At the binary-encounter-Bethe (BEB) theory on Hartree-Fock orbitals with an ωB97M-V threshold level, gaseous WOCl4(AsH3) (name: (arsine)tetrachlorooxotungsten) (remark: not checked against measurements; Hartree-Fock's electronic state may differ from DFT's) shows an electron-impact ionisation rate coefficient for Maxwellian electrons at kT = 2 eV of 3e-16 m³/s, an electron-impact ionisation rate coefficient for Maxwellian electrons at kT = 3 eV of 3.1e-15 m³/s, an electron-impact ionisation rate coefficient for Maxwellian electrons at kT = 5 eV of 2.4e-14 m³/s and an electron-impact ionisation rate coefficient for Maxwellian electrons at kT = 10 eV of 1.4e-13 m³/s.

At the binary-encounter-Bethe (BEB) theory on Hartree-Fock orbitals with an ωB97M-V threshold level, gaseous Si(NMe2)4 (name: tetrakis(dimethylamino)silane) (remark: not checked against measurements) shows an electron-impact ionisation rate coefficient for Maxwellian electrons at kT = 2 eV of 9.7e-16 m³/s, an electron-impact ionisation rate coefficient for Maxwellian electrons at kT = 3 eV of 6.7e-15 m³/s, an electron-impact ionisation rate coefficient for Maxwellian electrons at kT = 5 eV of 4.1e-14 m³/s and an electron-impact ionisation rate coefficient for Maxwellian electrons at kT = 10 eV of 2.2e-13 m³/s.

At the binary-encounter-Bethe (BEB) theory on Hartree-Fock orbitals with an ωB97M-V threshold level, gaseous OsOF3 (name: trifluorooxoosmium) (remark: not checked against measurements; Hartree-Fock's electronic state may differ from DFT's) shows an electron-impact ionisation rate coefficient for Maxwellian electrons at kT = 2 eV of 2.6e-17 m³/s, an electron-impact ionisation rate coefficient for Maxwellian electrons at kT = 3 eV of 3.5e-16 m³/s, an electron-impact ionisation rate coefficient for Maxwellian electrons at kT = 5 eV of 3.8e-15 m³/s and an electron-impact ionisation rate coefficient for Maxwellian electrons at kT = 10 eV of 3.1e-14 m³/s.

At the binary-encounter-Bethe (BEB) theory on Hartree-Fock orbitals with an ωB97M-V threshold level, gaseous LaF3 (name: lanthanum trifluoride) (remark: not checked against measurements; Hartree-Fock's electronic state may differ from DFT's) shows an electron-impact ionisation rate coefficient for Maxwellian electrons at kT = 2 eV of 3.4e-17 m³/s, an electron-impact ionisation rate coefficient for Maxwellian electrons at kT = 3 eV of 4.7e-16 m³/s, an electron-impact ionisation rate coefficient for Maxwellian electrons at kT = 5 eV of 4.6e-15 m³/s and an electron-impact ionisation rate coefficient for Maxwellian electrons at kT = 10 eV of 3.3e-14 m³/s.

At the binary-encounter-Bethe (BEB) theory on Hartree-Fock orbitals with an ωB97M-V threshold level, gaseous RhCp(CO)(CNMe) (name: carbonyl(cyclopentadienyl)(methyl isocyanide)rhodium) (remark: not checked against measurements; Hartree-Fock's electronic state may differ from DFT's) shows an electron-impact ionisation rate coefficient for Maxwellian electrons at kT = 2 eV of 1.4e-15 m³/s, an electron-impact ionisation rate coefficient for Maxwellian electrons at kT = 3 eV of 7.5e-15 m³/s, an electron-impact ionisation rate coefficient for Maxwellian electrons at kT = 5 eV of 3.8e-14 m³/s and an electron-impact ionisation rate coefficient for Maxwellian electrons at kT = 10 eV of 1.8e-13 m³/s.

According to binary-encounter-Bethe (BEB) theory on Hartree-Fock orbitals with an ωB97M-V threshold, gaseous IrOBr4 (name: tetrabromooxoiridium) (remark: not checked against measurements; its ionization threshold is unsure; Hartree-Fock's electronic state may differ from DFT's) has an electron-impact ionisation rate coefficient for Maxwellian electrons at kT = 2 eV of 5.4e-16 m³/s, an electron-impact ionisation rate coefficient for Maxwellian electrons at kT = 3 eV of 4.6e-15 m³/s, an electron-impact ionisation rate coefficient for Maxwellian electrons at kT = 5 eV of 3e-14 m³/s and an electron-impact ionisation rate coefficient for Maxwellian electrons at kT = 10 eV of 1.5e-13 m³/s.

According to binary-encounter-Bethe (BEB) theory on Hartree-Fock orbitals with an ωB97M-V threshold, gaseous SnCl2(OH) (name: dichloro(hydroxo)tin) (remark: not checked against measurements) has an electron-impact ionisation rate coefficient for Maxwellian electrons at kT = 2 eV of 2e-16 m³/s, an electron-impact ionisation rate coefficient for Maxwellian electrons at kT = 3 eV of 1.9e-15 m³/s, an electron-impact ionisation rate coefficient for Maxwellian electrons at kT = 5 eV of 1.4e-14 m³/s and an electron-impact ionisation rate coefficient for Maxwellian electrons at kT = 10 eV of 7.5e-14 m³/s.

At the binary-encounter-Bethe (BEB) theory on Hartree-Fock orbitals with an ωB97M-V threshold level, gaseous CH2I2 (name: diiodomethane) (remark: not checked against measurements) shows an electron-impact ionisation rate coefficient for Maxwellian electrons at kT = 2 eV of 7e-16 m³/s, an electron-impact ionisation rate coefficient for Maxwellian electrons at kT = 3 eV of 4.9e-15 m³/s, an electron-impact ionisation rate coefficient for Maxwellian electrons at kT = 5 eV of 2.7e-14 m³/s and an electron-impact ionisation rate coefficient for Maxwellian electrons at kT = 10 eV of 1.2e-13 m³/s.

At the binary-encounter-Bethe (BEB) theory on Hartree-Fock orbitals with an ωB97M-V threshold level, gaseous Al(CF3)2 (name: bis(trifluoromethyl)aluminium) (remark: not checked against measurements) shows an electron-impact ionisation rate coefficient for Maxwellian electrons at kT = 2 eV of 1.6e-16 m³/s, an electron-impact ionisation rate coefficient for Maxwellian electrons at kT = 3 eV of 1.1e-15 m³/s, an electron-impact ionisation rate coefficient for Maxwellian electrons at kT = 5 eV of 7.6e-15 m³/s and an electron-impact ionisation rate coefficient for Maxwellian electrons at kT = 10 eV of 4.8e-14 m³/s.

According to binary-encounter-Bethe (BEB) theory on Hartree-Fock orbitals with an ωB97M-V threshold, gaseous SO2 (name: sulfur dioxide) (remark: not checked against measurements) has an electron-impact ionisation rate coefficient for Maxwellian electrons at kT = 2 eV of 2.7e-17 m³/s, an electron-impact ionisation rate coefficient for Maxwellian electrons at kT = 3 eV of 3.5e-16 m³/s, an electron-impact ionisation rate coefficient for Maxwellian electrons at kT = 5 eV of 3.4e-15 m³/s and an electron-impact ionisation rate coefficient for Maxwellian electrons at kT = 10 eV of 2.4e-14 m³/s.

At the binary-encounter-Bethe (BEB) theory on Hartree-Fock orbitals with an ωB97M-V threshold level, gaseous CaO (name: calcium monoxide) (remark: not checked against measurements) shows an electron-impact ionisation rate coefficient for Maxwellian electrons at kT = 2 eV of 2e-15 m³/s, an electron-impact ionisation rate coefficient for Maxwellian electrons at kT = 3 eV of 8.5e-15 m³/s, an electron-impact ionisation rate coefficient for Maxwellian electrons at kT = 5 eV of 3.1e-14 m³/s and an electron-impact ionisation rate coefficient for Maxwellian electrons at kT = 10 eV of 9.5e-14 m³/s.

According to binary-encounter-Bethe (BEB) theory on Hartree-Fock orbitals with an ωB97M-V threshold, gaseous CHF2CN (name: difluoroacetonitrile) (remark: not checked against measurements) has an electron-impact ionisation rate coefficient for Maxwellian electrons at kT = 2 eV of 2.5e-17 m³/s, an electron-impact ionisation rate coefficient for Maxwellian electrons at kT = 3 eV of 3.6e-16 m³/s, an electron-impact ionisation rate coefficient for Maxwellian electrons at kT = 5 eV of 3.7e-15 m³/s and an electron-impact ionisation rate coefficient for Maxwellian electrons at kT = 10 eV of 2.8e-14 m³/s.

According to binary-encounter-Bethe (BEB) theory on Hartree-Fock orbitals with an ωB97M-V threshold, gaseous BBr (name: boron monobromide) (remark: not checked against measurements) has an electron-impact ionisation rate coefficient for Maxwellian electrons at kT = 2 eV of 2e-16 m³/s, an electron-impact ionisation rate coefficient for Maxwellian electrons at kT = 3 eV of 1.6e-15 m³/s, an electron-impact ionisation rate coefficient for Maxwellian electrons at kT = 5 eV of 9.8e-15 m³/s and an electron-impact ionisation rate coefficient for Maxwellian electrons at kT = 10 eV of 4.7e-14 m³/s.

At the binary-encounter-Bethe (BEB) theory on Hartree-Fock orbitals with an ωB97M-V threshold level, gaseous GaMe2(nBu) (name: butyldimethylgallium) (remark: not checked against measurements) shows an electron-impact ionisation rate coefficient for Maxwellian electrons at kT = 2 eV of 4.4e-16 m³/s, an electron-impact ionisation rate coefficient for Maxwellian electrons at kT = 3 eV of 3.6e-15 m³/s, an electron-impact ionisation rate coefficient for Maxwellian electrons at kT = 5 eV of 2.4e-14 m³/s and an electron-impact ionisation rate coefficient for Maxwellian electrons at kT = 10 eV of 1.3e-13 m³/s.

According to binary-encounter-Bethe (BEB) theory on Hartree-Fock orbitals with an ωB97M-V threshold, gaseous SiCl2(NEtMe) (name: dichloro(ethylmethylamido)silicon) (remark: not checked against measurements) has an electron-impact ionisation rate coefficient for Maxwellian electrons at kT = 2 eV of 5.1e-16 m³/s, an electron-impact ionisation rate coefficient for Maxwellian electrons at kT = 3 eV of 3.7e-15 m³/s, an electron-impact ionisation rate coefficient for Maxwellian electrons at kT = 5 eV of 2.4e-14 m³/s and an electron-impact ionisation rate coefficient for Maxwellian electrons at kT = 10 eV of 1.3e-13 m³/s.

According to binary-encounter-Bethe (BEB) theory on Hartree-Fock orbitals with an ωB97M-V threshold, gaseous [AlBr3]2 (name: aluminium tribromide dimer) (remark: not checked against measurements) has an electron-impact ionisation rate coefficient for Maxwellian electrons at kT = 2 eV of 6.1e-16 m³/s, an electron-impact ionisation rate coefficient for Maxwellian electrons at kT = 3 eV of 5.7e-15 m³/s, an electron-impact ionisation rate coefficient for Maxwellian electrons at kT = 5 eV of 4e-14 m³/s and an electron-impact ionisation rate coefficient for Maxwellian electrons at kT = 10 eV of 2e-13 m³/s.

At the binary-encounter-Bethe (BEB) theory on Hartree-Fock orbitals with an ωB97M-V threshold level, gaseous InCl(OMe) (name: chloro(methoxo)indium) (remark: not checked against measurements) shows an electron-impact ionisation rate coefficient for Maxwellian electrons at kT = 2 eV of 2.9e-16 m³/s, an electron-impact ionisation rate coefficient for Maxwellian electrons at kT = 3 eV of 2.3e-15 m³/s, an electron-impact ionisation rate coefficient for Maxwellian electrons at kT = 5 eV of 1.5e-14 m³/s and an electron-impact ionisation rate coefficient for Maxwellian electrons at kT = 10 eV of 7.6e-14 m³/s.

According to binary-encounter-Bethe (BEB) theory on Hartree-Fock orbitals with an ωB97M-V threshold, gaseous BCl(OH)2 (name: chlorodihydroxyborane) (remark: not checked against measurements) has an electron-impact ionisation rate coefficient for Maxwellian electrons at kT = 2 eV of 6.5e-17 m³/s, an electron-impact ionisation rate coefficient for Maxwellian electrons at kT = 3 eV of 7.7e-16 m³/s, an electron-impact ionisation rate coefficient for Maxwellian electrons at kT = 5 eV of 6.6e-15 m³/s and an electron-impact ionisation rate coefficient for Maxwellian electrons at kT = 10 eV of 4.3e-14 m³/s.

At the binary-encounter-Bethe (BEB) theory on Hartree-Fock orbitals with an ωB97M-V threshold level, gaseous GaMe2(NiPr2) (name: (diisopropylamido)dimethylgallium) (remark: not checked against measurements) shows an electron-impact ionisation rate coefficient for Maxwellian electrons at kT = 2 eV of 7.5e-16 m³/s, an electron-impact ionisation rate coefficient for Maxwellian electrons at kT = 3 eV of 5.2e-15 m³/s, an electron-impact ionisation rate coefficient for Maxwellian electrons at kT = 5 eV of 3.3e-14 m³/s and an electron-impact ionisation rate coefficient for Maxwellian electrons at kT = 10 eV of 1.8e-13 m³/s.

According to binary-encounter-Bethe (BEB) theory on Hartree-Fock orbitals with an ωB97M-V threshold, gaseous OsO4 (name: osmium tetroxide) (remark: not checked against measurements; its ionization threshold is unsure; Hartree-Fock's electronic state may differ from DFT's) has an electron-impact ionisation rate coefficient for Maxwellian electrons at kT = 2 eV of 4.8e-17 m³/s, an electron-impact ionisation rate coefficient for Maxwellian electrons at kT = 3 eV of 6.1e-16 m³/s, an electron-impact ionisation rate coefficient for Maxwellian electrons at kT = 5 eV of 5.7e-15 m³/s and an electron-impact ionisation rate coefficient for Maxwellian electrons at kT = 10 eV of 4e-14 m³/s.

At the binary-encounter-Bethe (BEB) theory on Hartree-Fock orbitals with an ωB97M-V threshold level, gaseous LaCp (name: (cyclopentadienyl)lanthanum) (remark: not checked against measurements; its ionization threshold is unsure; Hartree-Fock's electronic state may differ from DFT's; a ground state's spin is unsure; spin-contaminated) shows an electron-impact ionisation rate coefficient for Maxwellian electrons at kT = 2 eV of 9.2e-15 m³/s, an electron-impact ionisation rate coefficient for Maxwellian electrons at kT = 3 eV of 2.8e-14 m³/s, an electron-impact ionisation rate coefficient for Maxwellian electrons at kT = 5 eV of 8.2e-14 m³/s and an electron-impact ionisation rate coefficient for Maxwellian electrons at kT = 10 eV of 2.3e-13 m³/s.

At the binary-encounter-Bethe (BEB) theory on Hartree-Fock orbitals with an ωB97M-V threshold level, gaseous CuCl(vtms) (name: chloro(vinyltrimethylsilane)copper) (remark: not checked against measurements; its ionization threshold is unsure; Hartree-Fock's electronic state may differ from DFT's) shows an electron-impact ionisation rate coefficient for Maxwellian electrons at kT = 2 eV of 5.1e-16 m³/s, an electron-impact ionisation rate coefficient for Maxwellian electrons at kT = 3 eV of 4e-15 m³/s, an electron-impact ionisation rate coefficient for Maxwellian electrons at kT = 5 eV of 2.6e-14 m³/s and an electron-impact ionisation rate coefficient for Maxwellian electrons at kT = 10 eV of 1.4e-13 m³/s.

According to binary-encounter-Bethe (BEB) theory on Hartree-Fock orbitals with an ωB97M-V threshold, gaseous GeCl3(Me-amd) (name: trichloro(N,N'-dimethylacetamidinato)germane) (remark: not checked against measurements) has an electron-impact ionisation rate coefficient for Maxwellian electrons at kT = 2 eV of 5e-16 m³/s, an electron-impact ionisation rate coefficient for Maxwellian electrons at kT = 3 eV of 4.3e-15 m³/s, an electron-impact ionisation rate coefficient for Maxwellian electrons at kT = 5 eV of 3e-14 m³/s and an electron-impact ionisation rate coefficient for Maxwellian electrons at kT = 10 eV of 1.7e-13 m³/s.

At the binary-encounter-Bethe (BEB) theory on Hartree-Fock orbitals with an ωB97M-V threshold level, gaseous GaMe(NMe2)2 (name: bis(dimethylamido)(methyl)gallium) (remark: not checked against measurements) shows an electron-impact ionisation rate coefficient for Maxwellian electrons at kT = 2 eV of 7.5e-16 m³/s, an electron-impact ionisation rate coefficient for Maxwellian electrons at kT = 3 eV of 4.8e-15 m³/s, an electron-impact ionisation rate coefficient for Maxwellian electrons at kT = 5 eV of 2.8e-14 m³/s and an electron-impact ionisation rate coefficient for Maxwellian electrons at kT = 10 eV of 1.4e-13 m³/s.

According to binary-encounter-Bethe (BEB) theory on Hartree-Fock orbitals with an ωB97M-V threshold, gaseous Mo(CO)5(PF3) (name: pentacarbonyl(trifluorophosphine)molybdenum) (remark: not checked against measurements; its ionization threshold is unsure; Hartree-Fock's electronic state may differ from DFT's) has an electron-impact ionisation rate coefficient for Maxwellian electrons at kT = 2 eV of 5.9e-16 m³/s, an electron-impact ionisation rate coefficient for Maxwellian electrons at kT = 3 eV of 3.8e-15 m³/s, an electron-impact ionisation rate coefficient for Maxwellian electrons at kT = 5 eV of 2.2e-14 m³/s and an electron-impact ionisation rate coefficient for Maxwellian electrons at kT = 10 eV of 1.2e-13 m³/s.

According to binary-encounter-Bethe (BEB) theory on Hartree-Fock orbitals with an ωB97M-V threshold, gaseous Co(allyl)(CO)2 (name: (allyl)dicarbonylcobalt) (remark: not checked against measurements; its ionization threshold is unsure; Hartree-Fock's electronic state may differ from DFT's) has an electron-impact ionisation rate coefficient for Maxwellian electrons at kT = 2 eV of 9.2e-16 m³/s, an electron-impact ionisation rate coefficient for Maxwellian electrons at kT = 3 eV of 4.5e-15 m³/s, an electron-impact ionisation rate coefficient for Maxwellian electrons at kT = 5 eV of 2.2e-14 m³/s and an electron-impact ionisation rate coefficient for Maxwellian electrons at kT = 10 eV of 1e-13 m³/s.

According to binary-encounter-Bethe (BEB) theory on Hartree-Fock orbitals with an ωB97M-V threshold, gaseous InMe3(NMe3) (name: trimethyl(trimethylamine)indium) (remark: not checked against measurements) has an electron-impact ionisation rate coefficient for Maxwellian electrons at kT = 2 eV of 8.3e-16 m³/s, an electron-impact ionisation rate coefficient for Maxwellian electrons at kT = 3 eV of 5.5e-15 m³/s, an electron-impact ionisation rate coefficient for Maxwellian electrons at kT = 5 eV of 3.2e-14 m³/s and an electron-impact ionisation rate coefficient for Maxwellian electrons at kT = 10 eV of 1.6e-13 m³/s.

According to binary-encounter-Bethe (BEB) theory on Hartree-Fock orbitals with an ωB97M-V threshold, gaseous ClOF (name: fluorooxochlorine) (remark: not checked against measurements) has an electron-impact ionisation rate coefficient for Maxwellian electrons at kT = 2 eV of 5.5e-17 m³/s, an electron-impact ionisation rate coefficient for Maxwellian electrons at kT = 3 eV of 5.1e-16 m³/s, an electron-impact ionisation rate coefficient for Maxwellian electrons at kT = 5 eV of 3.9e-15 m³/s and an electron-impact ionisation rate coefficient for Maxwellian electrons at kT = 10 eV of 2.5e-14 m³/s.

According to binary-encounter-Bethe (BEB) theory on Hartree-Fock orbitals with an ωB97M-V threshold, gaseous MnS (name: manganese monosulfide) (remark: not checked against measurements; its ionization threshold is unsure; Hartree-Fock's electronic state may differ from DFT's) has an electron-impact ionisation rate coefficient for Maxwellian electrons at kT = 2 eV of 8.9e-16 m³/s, an electron-impact ionisation rate coefficient for Maxwellian electrons at kT = 3 eV of 5e-15 m³/s, an electron-impact ionisation rate coefficient for Maxwellian electrons at kT = 5 eV of 2.3e-14 m³/s and an electron-impact ionisation rate coefficient for Maxwellian electrons at kT = 10 eV of 8.4e-14 m³/s.

According to binary-encounter-Bethe (BEB) theory on Hartree-Fock orbitals with an ωB97M-V threshold, gaseous PH2(NHtBu) (name: (tert-butylamino)phosphine) (remark: not checked against measurements) has an electron-impact ionisation rate coefficient for Maxwellian electrons at kT = 2 eV of 4.7e-16 m³/s, an electron-impact ionisation rate coefficient for Maxwellian electrons at kT = 3 eV of 3.5e-15 m³/s, an electron-impact ionisation rate coefficient for Maxwellian electrons at kT = 5 eV of 2.2e-14 m³/s and an electron-impact ionisation rate coefficient for Maxwellian electrons at kT = 10 eV of 1.2e-13 m³/s.

At the binary-encounter-Bethe (BEB) theory on Hartree-Fock orbitals with an ωB97M-V threshold level, gaseous CFClBr (name: bromochlorofluoromethyl radical) (remark: not checked against measurements) shows an electron-impact ionisation rate coefficient for Maxwellian electrons at kT = 2 eV of 2e-16 m³/s, an electron-impact ionisation rate coefficient for Maxwellian electrons at kT = 3 eV of 1.6e-15 m³/s, an electron-impact ionisation rate coefficient for Maxwellian electrons at kT = 5 eV of 1.1e-14 m³/s and an electron-impact ionisation rate coefficient for Maxwellian electrons at kT = 10 eV of 5.9e-14 m³/s.

According to binary-encounter-Bethe (BEB) theory on Hartree-Fock orbitals with an ωB97M-V threshold, gaseous ReO(NH2) (name: amidooxorhenium) (remark: not checked against measurements; Hartree-Fock's electronic state may differ from DFT's) has an electron-impact ionisation rate coefficient for Maxwellian electrons at kT = 2 eV of 3.8e-16 m³/s, an electron-impact ionisation rate coefficient for Maxwellian electrons at kT = 3 eV of 2.5e-15 m³/s, an electron-impact ionisation rate coefficient for Maxwellian electrons at kT = 5 eV of 1.4e-14 m³/s and an electron-impact ionisation rate coefficient for Maxwellian electrons at kT = 10 eV of 6.5e-14 m³/s.